| compound | case | method | remark | result |
|---|---|---|---|---|
| Zn at the Σ11 (113)[11̄0] STGB in fcc Ir | on Ir sites, solute coverage 8.16 atoms/nm² | LAK + Landauer transport | the same calculation in r2SCAN missed its lab check on pure metals' clean boundaries; may not be converged | specific resistance added to the clean boundary's 0.444 fΩ m²; specific resistance 0.742 fΩ m²; mean electron reflection probability 59.8 %; Landauer conductance per area 0.8061 ×10¹⁵ S/m² |
| gas-phase reaction AlMe2(OMe) → AlMe2 + OMe | - | CCSD(T)//PBE0-D3(BJ) | not checked against measurements | bond dissociation enthalpy at 298 K 493.0 kJ/mol |